First-principles data

| Formula | Symmetry | System | Method | Remark | Mean in-plane tensile surface stress [N/m] |
|---|---|---|---|---|---|
| Cu$_4$InSc(100) | F$\bar{4}$3m | outermost layer half a layer of Sc, subsurface 2 Cu | r²SCAN | - | 0.6 |
| C$_2$H$_4$CuN$_8$O$_2$(100) | P$\bar{1}$ | outermost layer H, subsurface 2 N | r2SCAN+rVV10 | - | 0.1 |
| LaRuSi(001) | P4/nmm | outermost layer La, subsurface Si | r²SCAN | - | 0.6 |
| Nb3P | P42/n | (001) surface, ending in Nb (out of NbP) over P (out of NbP) and 2 Nb | r²SCAN | - | 2.8 |
| YTiAs | P4/nmm | (001) surface, ending in Y over As | r²SCAN | - | 0.4 |
| Al$_3$Zr$_5$(100) | I4/mcm | outermost layer Zr, subsurface Al | r²SCAN | - | 0.9 |
| Cu$_2$GaInTe$_4$(101) | I$\bar{4}$2m | outermost layer half a layer of In, subsurface Te | r2SCAN+rVV10 | - | 1.0 |
| CrNiP(210) | Pnma | outermost layer P, subsurface Cr | r²SCAN | - | 1.9 |
| CoInSc$_2$(100) | P4/mmm | outermost layer half a layer of Sc, subsurface CoIn | r²SCAN | - | 1.2 |
| Ba2Cu3O4Cl2 | I4/mmm | (101) surface, ending in half a plane of Cu over Ba | r²SCAN | - | -0.3 |
| Ba$_3$Ca$_2$N$_6$Si$_2$(001) | C2/c | outermost layer Ba, subsurface N | r²SCAN | - | -0.2 |
| wurtz-stannite Cu$_2$FeS$_4$Si(110) | - | outermost layer FeS, subsurface CuS | r²SCAN | - | -0.2 |
| GeSi$_3$Ti$_2$(110) | C222$_1$ | outermost layer 2 Si, subsurface 2 Ti | r²SCAN | - | 0.2 |
| ThCr2Si2-type As$_2$Ni$_2$Pr(101) | I4/mmm | outermost layer As, subsurface Ni | r²SCAN | - | 1.7 |
| In (indium) | I4/mmm | (101) face, outermost layer In, subsurface In | r²SCAN | - | 1.1 |
| Al$_2$Cr$_2$MnMo(100) | P4mm | outermost layer half a layer of CrMnAl, subsurface MoCrAl | r²SCAN | - | 2.0 |
| In$_6$IrSr(100) | Pmma | outermost layer half a layer of In, subsurface In | r²SCAN | - | 0.1 |
| Sr5CaTe6 | C2/m | (10-1) surface, ending in Sr5CaTe6 over Sr5CaTe6 | r2SCAN+rVV10 | - | 0.6 |
| Hg$_4$Se$_3$Te(010) | Pmn2$_1$ | outermost layer HgTe, subsurface HgSe | r2SCAN+rVV10 | - | 0.5 |
| Al$_4$CuPdY$_2$(100) | Amm2 | outermost layer half a layer of YCu, subsurface Al | r²SCAN | - | 1.5 |
| TaAgAu | P4/nmm | (100) surface, ending in half a plane of TaAgAu over TaAgAu | r²SCAN | - | 1.4 |
| langasite-type Ge$_2$La$_3$O$_{14}$SbZn$_3$(10$\bar{1}$0) | - | outermost layer O, subsurface La | r²SCAN | - | -0.4 |
| NbPZr(210) | Pnma | outermost layer P, subsurface Zr | r²SCAN | - | 2.0 |
| Co$_2$NZr$_8$(201) | C2/m | outermost layer 2 Zr, subsurface Zr | r²SCAN | - | 1.1 |
| CsV2OS2 | P4/mmm | (001) surface, ending in half a plane of Cs over S | r²SCAN | The work function lies outside the usual range, so it may be wrong | 0.1 |
| IrPSb(001) | P2$_1$/c | outermost layer Sb, subsurface P | r²SCAN | - | 0.1 |
| FeB-type titanium monoboride(001) | - | outermost layer B, subsurface Ti | r²SCAN | - | 1.5 |
| Ge2TeSe | R-3m | (10-14) surface, ending in Ge2TeSe over Ge2TeSe | r²SCAN | - | -1.1 |
| P$_2$Rh$_3$(001) | P$\bar{4}$m2 | outermost layer Rh, subsurface P | r²SCAN | - | 5.7 |
| O$_6$SnV$_2$(10$\bar{1}$2) | P$\bar{3}$1m | outermost layer O, subsurface half a layer of Sn and O | r²SCAN | - | 0.1 |
| CaF$_6$Sn$_2$(010) | P$\bar{1}$ | outermost layer F, subsurface SnF | r2SCAN+rVV10 | - | 0.0 |
| Fe$_3$Mn$_5$(221) | Cmmm | outermost layer Fe3Mn5, subsurface Fe3Mn5 | r²SCAN | - | 0.2 |